Q: What does r2SCAN+rVV10 give for LuBiF6 (P-6)?
A: The density is 7.60 g/cm^3, the energy relative to competing phases is 43 meV per atom and the crystal binding energy relative to isolated atoms is 5.08 eV/atom.

Task: estimate the r2SCAN+rVV10 result for ordered Cs0.5K0.5AgCl2 (I-4).
Answer: density 3.83 g/cm^3, energy relative to competing phases 62 meV per atom and crystal binding energy relative to isolated atoms 3.10 eV/atom

Task: estimate the r2SCAN+rVV10 result for K6Si2OS6 (P21/c).
Answer: density 2.14 g/cm^3, energy relative to competing phases -5 meV per atom and crystal binding energy relative to isolated atoms 3.99 eV/atom

Q: What does DFT (r2SCAN) give for ReMnAl4 (P4/mmm)?
A: The density is 6.71 g/cm^3, the energy relative to competing phases is 107 meV per atom, the crystal binding energy relative to isolated atoms is 4.44 eV/atom and the DOS at the Fermi level is 0.48 per eV per atom.

Q: What does DFT (r2SCAN) give for URhSi (P-62m)?
A: The density is 11.48 g/cm^3, the energy relative to competing phases is 113 meV per atom, the crystal binding energy relative to isolated atoms is 5.89 eV/atom and the DOS at the Fermi level is 0.84 per eV per atom.

Q: What does DFT (r2SCAN) give for Li2BaGeS4 (I-42m)?
A: The density is 3.23 g/cm^3, the energy relative to competing phases is -23 meV per atom and the crystal binding energy relative to isolated atoms is 4.07 eV/atom.
As measured, it has a density of 3.303 g/cm³ (tetragonal, calculated from X-ray cell).

Q: What does r2SCAN+rVV10 give for RbGd2GaS5 (I4/mcm)?
A: The density is 5.13 g/cm^3, the energy relative to competing phases is 94 meV per atom and the crystal binding energy relative to isolated atoms is 4.89 eV/atom.

Task: estimate the DFT (r2SCAN) result for Li4Pt3O8 (R-3m).
Answer: density 7.76 g/cm^3, energy relative to competing phases 40 meV per atom and crystal binding energy relative to isolated atoms 4.36 eV/atom

Q: What does DFT (PBE) give for Mg3Mn5O12 (P1)?
A: The density is 4.53 g/cm^3, the energy relative to competing phases is 3 meV per atom and the crystal binding energy relative to isolated atoms is 5.09 eV/atom.

Task: estimate the r2SCAN+rVV10 result for Cs2SrV4O12 (P4/mmm).
Answer: density 3.59 g/cm^3, energy relative to competing phases 8 meV per atom and crystal binding energy relative to isolated atoms 5.74 eV/atom

Q: What does r2SCAN+rVV10 give for thallium(III) fluoride (R-3c)?
A: The density is 7.21 g/cm^3, the energy relative to competing phases is 64 meV per atom and the crystal binding energy relative to isolated atoms is 3.21 eV/atom.
In experiments on TlF3 (orthorhombic, Pnma), the density is 8.65 g/cm³.

Q: What does DFT (r2SCAN) give for YPtIn (P-62m)?
A: The density is 10.18 g/cm^3, the energy relative to competing phases is -73 meV per atom, the crystal binding energy relative to isolated atoms is 5.19 eV/atom and the DOS at the Fermi level is 0.82 per eV per atom.